First-principles data

Within r²SCAN, YZr2N3 in P-3m1 (species: N2) is found to have a N$_2$ release energy of 7.34 eV per molecule and a mass loss as N$_2$ in the first decomposition step of 2.2 %.